Computed values

r2SCAN+rVV10 predicts that antipolar orthorhombic (Pbca) HfO2 with N on 1.56% of the anion sites and F on 1.56% of the anion sites (stress-free, Hf32O62NF cell) has an ECN of F of 3.0 and a mean bond length at F sites of 2.243 Å.